First-principles data

compound & symmetry & method & remark & result \\
\hline
NaLiGeF6 & P312 & DFT (LDA) & doubtful: it includes the strain energy of another functional's geometry & E$_{f}$ -2.91 eV per atom \\
GdLaO$_{2}$ & C2/m & DFT-PBEsol & - & lattice parameter along the a axis 6.045 Å; b-axis length 3.484 Å; lattice constant c 6.151 Å; crystallographic density D$_{x}$ 8.902 g/cm3; mean nearest-neighbor separation 2.432 Å; average nearest-neighbor distance around O (CN = 6) 2.488 Å \\
CdGeP$_{2}$ chalcopyrite & - & DFT-r2SCAN & without LO-TO splitting & highest phonon wavenumber at q = 0 (without LO–TO splitting) 382 cm⁻¹ \\
N$_{2}$TaTi$_{3}$ & Imm2 & DFT-PBEsol & - & cell volume per atom 12.6 Å³/atom \\
Fr4Br3I & Cmmm & LC-ωPBE & without LO-TO splitting & highest phonon wavenumber at q = 0 (without LO–TO splitting) 76 cm⁻¹ \\
CsH$_{2}$NaPd & R3m & DFT-r2SCAN & - & cell volume per atom 26.2 Å³/atom \\
CsKLi2ZrSe4 & P2 & vdW-DF2 & - & enthalpy of mixing ΔH$_{mix}$ from the C222 end members Cs$_{2}$Li$_{2}$ZrSe$_{4}$ and K$_{2}$Li$_{2}$ZrSe$_{4}$ 3.755 meV per atom \\
InNSn$_{2}$ & R$\bar{3}$m & MACE-MPA-0 (machine-learned potential) & without LO-TO splitting & highest phonon wavenumber at q = 0 (without LO–TO splitting) 161 cm⁻¹ \\